PBE+D3 run on ZnGeN2 (space group R3m), Si substituting for N (next to 1 Ge and 3 Zn), under -0.8% of biaxial strain in the (0001) plane (on the ordered crystal's own axes), 1 in 14 (remark: doubtful: the moment doesn't fit the electron count, so bands are partly filled on this k-mesh) finished: calculated gap between filled and empty levels = 0.000 eV
GGA-PBE run on CsPbBr3 (space group I4/mcm), neutral Cs vacancy, 30-atom cell finished: calculated gap between filled and empty levels = 0.000 eV
PBE0@PBE run on Li2GeTeO6 (space group R3, no. 146), neutral tellurium monovacancy (VTe), supercell size: 40 atoms finished: calculated gap between filled and empty levels = 2.677 eV, net spin moment of the cell = 6 μB, largest spin moment on one atom = 0.454 μB
HSE run on nevskite (BiSe), antimony-for-bismuth substitution (SbBi) (site 2 of 3), 4.17% Sb-doped finished: calculated gap between filled and empty levels = 0.095 eV
GGA-PBE run on GaAlNP (space group P3m1, no. 156), at a (0001) biaxial strain of +0.8% finished: calculated gap between filled and empty levels = 0.000 eV
GGA-PBEsol run on In6GaAs7 (space group P1), neutral In vacancy (site 1 of 6), 28-atom cell finished: calculated gap between filled and empty levels = 0.000 eV
GGA-PBEsol run on CsRbPdCl6 (space group F-43m, no. 216), neutral interstitial copper atom (Cu_i), supercell size: 36 atoms (remark: doubtful: the moment doesn't fit the electron count, so bands are partly filled on this k-mesh) finished: calculated gap between filled and empty levels = 0.000 eV
DFT-LDA run on Ga5P3AsSb (space group Cm), neutral P vacancy (site 3 of 3), 30-atom cell finished: calculated gap between filled and empty levels = 0.000 eV
GGA-PBE run on Hf2Zr2Si4Se3S (space group Cm), Ga substituting for Si, 1 in 16 finished: calculated gap between filled and empty levels = 0.000 eV
PBE+D3(BJ) run on Ga4TeSe3 (space group P3m1), neutral Ga-on-Se antisite (site 2 of 3), 32-atom cell (remark: doubtful: the moment doesn't fit the electron count, so bands are partly filled on this k-mesh) finished: calculated gap between filled and empty levels = 0.000 eV
PBE+D3(BJ) run on In2Ga4As5Sb (space group P3m1, no. 156), neutral indium monovacancy (VIn) (next to 4 As), supercell size: 36 atoms (remark: doubtful: the moment doesn't fit the electron count, so bands are partly filled on this k-mesh) finished: calculated gap between filled and empty levels = 0.000 eV
HSE run on Al2NP (space group R3m) finished: calculated gap between filled and empty levels = 0.134 eV
RPBE run on MgCdPI (space group P3m1), As substituting for P, under -1% of biaxial strain in the (0001) plane (on the ordered crystal's own axes), 1 in 9 finished: calculated gap between filled and empty levels = 0.493 eV
PBE+D3 run on SnZnSe2 (space group R3m, no. 160), neutral tin-on-selenium antisite defect (SnSe) (next to 3 Sn), supercell size: 28 atoms finished: calculated gap between filled and empty levels = 0.000 eV
HSE run on TaMo3S5Se3 (space group P3m1, no. 156), indium-for-molybdenum substitution (InMo) (next to 6 S), 11.1% In-doped finished: calculated gap between filled and empty levels = 0.000 eV, largest spin moment on one atom = 0.338 μB
DFT-LDA run on ordered AlSe0.5S0.5 (space group P-6m2, no. 187), lead-for-aluminum substitution (PbAl) (next to 1 Al and 3 S), 1 out of 16 finished: calculated gap between filled and empty levels = 0.000 eV
PBEsol+D3 run on Li3LaPSb (space group P3m1, no. 156) finished: calculated gap between filled and empty levels = 0.140 eV
GGA-PBEsol run on ordered Sn0.2Si0.8 (space group R3m, no. 160), aluminum-for-silicon substitution (AlSi) (site 8 of 8), 1 out of 32 finished: calculated gap between filled and empty levels = 0.000 eV
GGA-PBEsol run on Sn2Ge3Se3Te2 (space group Cm, no. 8), neutral tin-on-germanium antisite defect (SnGe) (site 1 of 3), supercell size: 30 atoms finished: calculated gap between filled and empty levels = 0.162 eV
HSE run on ordered Ge0.5Si0.5O2 (space group C2, no. 5), nitrogen-for-oxygen substitution (NO) (site 2 of 5), 12.5% N-doped finished: calculated gap between filled and empty levels = 2.945 eV, net spin moment of the cell = 1 μB, largest spin moment on one atom = 0.577 μB
GGA-PBEsol run on ZnCd2Hg3S3Te3 (space group Cm), neutral Te-on-Hg antisite (site 1 of 2), 36-atom cell finished: calculated gap between filled and empty levels = 0.000 eV
GGA-PBEsol run on Sr2LaRuO6 (space group R-3, no. 148), neutral oxygen monovacancy (VO), supercell size: 30 atoms (remark: not the ground state) finished: calculated gap between filled and empty levels = 0.000 eV
vdW-DF-cx run on InAlPSb (space group P3m1, no. 156) finished: calculated gap between filled and empty levels = 0.118 eV
GGA-PBEsol run on Ge (space group P-3m1, no. 164), phosphorus substitutional (PGe), 1 out of 36 finished: calculated gap between filled and empty levels = 0.000 eV